Computed values

- diamond-cubic Ge (space group Fd3̄m), vanadium at an interstitial site, at the measured lattice, charge +2, spin 3/2, about Td symmetry, nucleus: Ge with 4 Ge at 2.44 to 2.45 Å, 6.19 Å from the atom with the most spin, mean of 12 alike: DD-PBE0 on HSE06 geometries (remark: the isotropic part lacks core polarization) ⁷³Ge isotropic HF parameter a -0.84 MHz, anisotropic ⁷³Ge hyperfine coupling constant b (A∥ = a + 2b) -0.03 MHz
- Ti on a Si site at the Si-terminated NiSi₂(111)/O-terminated α-quartz SiO₂(0001) coincidence interface, one impurity atom per 0.88 nm², near-coincidence match of 7:4 surface cells, in-plane rotation 19.1°, misfit accommodated by straining SiO₂ 2.4% and 2.4%: RPBE (remark: not checked against measurements; an idealized interface, with no sites tried inside the SiO2; the partner has distorted) segregation energy at the most stable site, relative to a substitutional site in bulk NiSi₂ (negative = favorable segregation) -0.55 eV